Computed values

- AlAuCa [Pnma, no. 62], neutral native gold interstitial, supercell of 24 atoms: WC electronic DOS in a window of about ±0.4 eV centered on the Fermi energy 0.454 states/eV per atom